DFT results

Crystal & Space group & System & Functional & Remark & Result \\
\hline
Sc₃P₂Bi & P6₃/mmc & -4.5% [0001] uniaxial strain & DFT-HSE06 & doubtful: the average over energy may be far from the value at the Fermi level itself, and can even change the other way & near-Fermi-level density of states (DOS, window half-width ≈ 0.4 eV) 0.263 states/eV per atom \\
ZrNbCu2Sn4 & Cm & - & DFT-HSE06 & - & near-Fermi-level density of states (DOS, window half-width ≈ 0.4 eV) 0.250 states/eV per atom \\
Tl₂BiO₅ & C2/c & -2.25% [100] uniaxial strain & DFT-r2SCAN & - & near-Fermi-level density of states (DOS, window half-width ≈ 0.4 eV) 0.192 states/eV per atom; elastic strain energy 1.132 meV atom⁻¹; applied uniaxial stress (σ > 0 for tension) -0.905 GPa \\
NbCrMo₂C₂N₂ & P3̄m1 & -1.5% [112̄0] uniaxial strain & DFT-r2SCAN & - & near-Fermi-level density of states (DOS, window half-width ≈ 0.4 eV) 0.371 states/eV per atom; elastic strain energy 3.322 meV atom⁻¹; applied uniaxial stress (σ > 0 for tension) -7.162 GPa \\
barium iron niobate & P4/mmm & P4/mmm-ordered, unlike-pair fraction 33% & DFT-r2SCAN & - & near-Fermi-level density of states (DOS, window half-width ≈ 0.4 eV) 0.141 states/eV per atom; spin polarization P close to the Fermi level -53.84 %; largest on-site spin moment 4.015 μ_B; relative energy E_rel (reference: Fm3̄m ordering) 33.81 meV atom⁻¹ \\
ZrNbC₂ & P3̄m1 & - & MS1 & - & near-Fermi-level density of states (DOS, window half-width ≈ 0.4 eV) 0.265 states/eV per atom \\
CrAu₃ & P6₃/mmc & ↑↑↓↓ spin order & WC & - & near-Fermi-level density of states (DOS, window half-width ≈ 0.4 eV) 0.494 states/eV per atom; largest on-site spin moment 3.643 μ_B; total energy with respect to the solution started from parallel spins -79.15 meV per Cr atom \\
LaCoSn₄ & Cmcm & - & WC & - & near-Fermi-level density of states (DOS, window half-width ≈ 0.4 eV) 0.623 states/eV per atom \\
Y₃Sc₂SiTe₅ & C2/m & - & BLYP & - & near-Fermi-level density of states (DOS, window half-width ≈ 0.4 eV) 0.336 states/eV per atom \\
Ni₂AlIn & Pmma & +2.4% shear deformation between [010] and [100] & BEEF-vdW & - & near-Fermi-level density of states (DOS, window half-width ≈ 0.4 eV) 0.473 states/eV per atom \\
Pt₄NiAg & P4/mmm & magnetic ordering: ferromagnetic & optB86b-vdW+SOC & - & near-Fermi-level density of states (DOS, window half-width ≈ 0.4 eV) 1.182 states/eV per atom; largest on-site spin moment 0.610 μ_B; magnitude of the largest atomic orbital magnetic moment 0.052 μ_B \\
C₄H₉As₇ & P2₁/m & - & mTASK & - & near-Fermi-level density of states (DOS, window half-width ≈ 0.4 eV) 0.058 states/eV per atom \\
SrCaCo₈Sn₄ & I422 & - & PBEsol+SOC & - & near-Fermi-level density of states (DOS, window half-width ≈ 0.4 eV) 1.210 states/eV per atom; largest on-site spin moment 1.345 μ_B; magnitude of the largest atomic orbital magnetic moment 0.082 μ_B \\
Mo4TiSTe9 & Cm & - & DFT-HSE06 & - & near-Fermi-level density of states (DOS, window half-width ≈ 0.4 eV) 0.219 states/eV per atom \\
Cu3Au-type Ni₃In & - & magnetic ordering: ferromagnetic & TM & - & near-Fermi-level density of states (DOS, window half-width ≈ 0.4 eV) 0.896 states/eV per atom; spin polarization P close to the Fermi level -38.59 %; largest on-site spin moment 0.295 μ_B \\
Hf4CoP & P4/mcc & -1.5% uniaxial strain along [001] & DFT-r2SCAN & - & near-Fermi-level density of states (DOS, window half-width ≈ 0.4 eV) 0.857 states/eV per atom; applied uniaxial stress (σ > 0 for tension) -2.974 GPa \\
USn₃ & P4/mmm & +3% (110) biaxial strain & DFT-r2SCAN & - & near-Fermi-level density of states (DOS, window half-width ≈ 0.4 eV) 0.686 states/eV per atom; largest on-site spin moment 2.478 μ_B \\
Si₂CGe & Cm & -1.5% (001) biaxial strain & DFT (LDA) & - & near-Fermi-level density of states (DOS, window half-width ≈ 0.4 eV) 0.145 states/eV per atom \\
Mg4Hf4Cu3AgZn4 & P-43m & - & DFT-PBEsol & doubtful & near-Fermi-level density of states (DOS, window half-width ≈ 0.4 eV) 0.373 states/eV per atom \\
Ta₂RuPt & Cmmm & at the lattice parameters of V₂RuPt & OFR2 & - & near-Fermi-level density of states (DOS, window half-width ≈ 0.4 eV) 0.508 states/eV per atom \\
Cu₄PbSiS₄Se₂ & Cm & -3.6% (001) biaxial strain & DFT-r2SCAN & - & near-Fermi-level density of states (DOS, window half-width ≈ 0.4 eV) 0.323 states/eV per atom; elastic strain energy 19.09 meV atom⁻¹; average in-plane normal stress (+ tensile, − compressive) -4.211 GPa \\
NaBa₃Ta₂O₉ & P3̄m1 & +5.4% shear deformation between [11̄00] and [112̄0] & DFT-r2SCAN & - & near-Fermi-level density of states (DOS, window half-width ≈ 0.4 eV) 0.637 states/eV per atom; elastic strain energy 8.263 meV atom⁻¹; τ_shear 3.366 GPa \\
Hf3TaAl2C2 & P-3m1 & P-3m1 order with 17% unlike pairs & DFT-r2SCAN & - & near-Fermi-level density of states (DOS, window half-width ≈ 0.4 eV) 0.292 states/eV per atom; relative energy E_rel (reference: P3m1 ordering) 0.184 meV atom⁻¹ \\
CaCo₃CuB & P6/mmm & - & DFT (LDA) & - & near-Fermi-level density of states (DOS, window half-width ≈ 0.4 eV) 1.150 states/eV per atom; spin polarization P close to the Fermi level -53.83 %; largest on-site spin moment 0.764 μ_B \\